First-principles data

Task: estimate the HSE06 hybrid DFT result for InTaO3 (space group C2/m).
Answer: theoretical E_g (direct) 2.29 eV